Task: estimate the r²SCAN+U result for Mg2Ni3O8 [C2/m].
Answer: formation energy -1.46 eV per atom

Task: estimate the r2SCAN result for Mg3Cd3Bi4 [P3m1].
Answer: formation energy -0.14 eV per atom